We ran DFT-PBEsol on orthorhombic Ga2InSc2Lu2N7 (Imm2) and found that its formation energy is -1.09 eV/atom.

When rhombohedral NbTaAg2O6 (R3) is calculated with SevenNet-0 (machine-learned potential), the formation energy is -1.91 eV/atom.

When trigonal AuAgI2 (P3m1) is calculated with PET-OMat-S+D3(BJ) (machine-learned potential), the formation energy is -0.24 eV/atom.

When MgPbO2 (Amm2) is calculated with DFT-r2SCAN (remark: doubtful: it includes the strain energy of another functional's geometry), the formation energy is -1.78 eV/atom.

When hexagonal Rh3W (P63/mmc) is calculated with rSCAN, the formation energy is -0.27 eV/atom.

When orthorhombic W3GeSn5 (Fmm2) is calculated with DFT-PBE, the formation energy is 0.40 eV/atom.

When Hf3SnO8 (Amm2) is calculated with DFT-r2SCAN (remark: doubtful: it includes the strain energy of another functional's geometry), the formation energy is -3.34 eV/atom.

We ran DFT-PBEsol on an ultrathin sheet of Bi2Sb2SeTe5 and found that its formation energy is -0.15 eV/atom.

When orthorhombic RhCo7 (Amm2) is calculated with SCAN (remark: doubtful: it includes the strain energy of another functional's geometry), the formation energy is 0.01 eV/atom.

When tetragonal Re3P (I-42m) is calculated with DFT (LDA) (remark: doubtful: it includes the strain energy of another functional's geometry), the formation energy is -0.08 eV/atom.

When orthorhombic ordered Hf0.5Zr0.5O2 (Pmmn) is calculated with DFT-PBE, the formation energy is -3.45 eV/atom.

We ran PET-OMAD-S (machine-learned potential) on MoSiAs (P4/nmm) and found that its formation energy is -0.37 eV/atom.